## atomic Co adsorbed on Co/Si-terminated CoSi(100) precovered with 12.8 Si per nm², 1.17 nm² cell
rev-vdW-DF2 results
remark: this method missed its lab check on clean surfaces; the surface itself rearranges
formation energy, Co(s) reference: -0.21 eV
adsorption energy relative to that on the clean surface (positive = destabilized): -1.33 eV